1. Co₅Cu₂ (#156): HSE12s density of states within about 0.4 eV of the Fermi level 0.324 states/eV per atom, spin polarisation near the Fermi level -35.29 %, largest spin moment on one atom 2.209 μB
2. Ni3Al (Pmmn), (100) surface, 4.0 Å film: DFT (r2SCAN) mean distance to the nearest neighbour 2.421 Å, distance between the film's outermost nuclei 2.166 Å, shortest distance between two atoms 2.403 Å
3. BaAs2O6 (C2/c), P substituting for As (6-fold site), 1 in 8: HISS calculated widest gap near the Fermi level 6.522 eV, calculated gap between filled and empty levels 6.522 eV
4. FeIrGa (#189), Ir(Ga)×, 27-atom cell, from the pure elements: SCAN+rVV10 (remark: doubtful: it includes the strain energy of another functional's geometry) formation energy 0.99 eV
5. U₂N₂Te(101) (#139), 11.0 Å film: DFT-PBEsol surface energy 1.35 J/m²
6. Ti₅Se₄ (#87), Gd(Ti) (12-fold site), 1 in 15: hybrid DFT (HSE06) (remark: doubtful) substitution energy 0.43 eV
7. MgRhF6 (R-3): EV93 largest spin moment on one atom 0.698 μB
8. NbRu₂Al (#225), Mo(Al), 1 in 8: revTPSS density of states within about 0.4 eV of the Fermi level 0.301 states/eV per atom
9. TaSnSe₄ (#12), isolated sheet, 2 layers: DFT (r2SCAN) density of states within about 0.2 eV of the Fermi level 0.404 states/eV per atom
10. TiCuAl (P-6m2), (11-20) surface, 6.3 Å film: hybrid DFT (HSE06) density of states within about 0.2 eV of the Fermi level 0.523 states/eV per atom
11. Pd₅Ni₃ (#123), Ag(Ni) (site 1 of 2), 8.33% Ag: DFT (r2SCAN) (remark: doubtful: the cell isn't fully relaxed) density of states within about 0.4 eV of the Fermi level 0.931 states/eV per atom, spin polarisation near the Fermi level -61.46 %, net spin moment of the cell 15.97 μB, largest spin moment on one atom 1.058 μB
12. Co₄ZnGa₃(112̄0) (#166), 4.0 Å film: hybrid DFT (HSE06) (remark: doubtful: it includes the strain energy of another functional's geometry) surface energy 0.72 J/m²
13. Cu₂STe (#99): DFT (LDA) density of states within about 0.2 eV of the Fermi level 0.629 states/eV per atom, mean Fermi velocity 4.423 10⁵ m/s
14. MgY2Au (P4/mmm): MACE-MPA-0 (machine-learned potential) bulk modulus 53 GPa
15. CaNi₂P₄ (#70): SevenNet-l3i5 (machine-learned potential) volume 16.4 Å³ per atom
16. WPt₈(001) (#139), 7.8 Å film: hybrid DFT (HSE06) work function 5.46 eV
17. Ni₃AgAl₄ (#160): SevenNet-0 (machine-learned potential) bulk modulus 106 GPa
18. BaSr₂RhO₅(100) (#71), 3.8 Å film: hybrid DFT (HSE06) magnetic moment 0.11 μB per atom
19. TaCrGaC (P-3m1), (11-20) surface, 6.0 Å film: DFT (r2SCAN) magnetic moment 0.52 μB per atom
20. Co₄Pt₆Ni₂Cu₃Au (#1): DFT-PBEsol density 15.31 g/cm³, mean distance to the nearest neighbour 2.522 Å, lattice constant a 4.507 Å, lattice constant b 5.351 Å, lattice constant c 9.474 Å, mean distance from Cu to its 12 nearest neighbours 2.681 Å
21. neptunium dodecaboride (NpB₁₂) (#225), (001) surface, 7.4 Å film: DFT (LDA) calculated band gap 0.00 eV
22. Li₃Ta₃O₈N (#1), middle pair: r2SCAN+D3(BJ)-ATM (remark: doubtful: the reference from which the result counts may be unsound) interaction energy of the pair (negative for attraction) -0.952 eV
23. RbLiCd₃O₄ (#8): DFT-PBEsol (remark: without LO-TO splitting) highest zone-center phonon 502 cm⁻¹
24. CoTi₂Se₄ (#12): DFT-PBEsol volume 17.2 Å³ per atom
25. SnGeSeTe(010) (#9), 12.6 Å film: N12 (remark: doubtful: it includes the strain energy of another functional's geometry) surface energy 0.12 J/m²
26. Hf2AuN (P63/mmc), In substituting for Au, 1 in 8: DFT (r2SCAN) density of states within about 0.4 eV of the Fermi level 0.362 states/eV per atom
27. ScNi2Al (Fm-3m): MS0 density of states within about 0.4 eV of the Fermi level 0.619 states/eV per atom
28. In3AlP4 (I-42m), neutral In vacancy (site 2 of 2), 32-atom cell: DD-r2SCANH (remark: doubtful) net spin moment of the cell 0.500 μB, largest spin moment on one atom 0.066 μB
29. aluminum thiophosphate (AlPS₄) (#12), Pᵢ×, 48-atom cell: rVV10 (remark: doubtful: the cell isn't fully relaxed) net spin moment of the cell 1 μB, largest spin moment on one atom 0.232 μB
30. BaHOBr(010) (#62), 10.8 Å film: r2SCAN+rVV10 ionization energy 5.58 eV
31. Sc₁₄Hf₁₄Ir₂₀Pd (#146): HSE03 density of states within about 0.4 eV of the Fermi level 0.278 states/eV per atom
32. Zr₂Pt₃Se₁₀ (#12), isolated sheet, 1 layer: rVV10 formation energy -0.60 eV per atom